Simulation summary

rutile tin dioxide, (F$_{\mathrm{O}}$ + N$_{\mathrm{O}}$) complex, q = 0 by r2SCAN (remark: such values missed their lab check, which had only other elements) => initial-state chemical shift of the Sn 3d binding energy with respect to the defect-free host, averaged over 2 atoms located 1.7 Å from the center of the defect -0.03 eV, initial-state shift in Sn 3d core-electron binding energy (ΔCEBE) from its perfect-crystal value, for a single atom 3.4 Å from the defect center -0.29 eV, initial-state shift in Sn 3d core-electron binding energy (ΔCEBE) from its perfect-crystal value, for a single atom 3.5 Å from the defect center 0.32 eV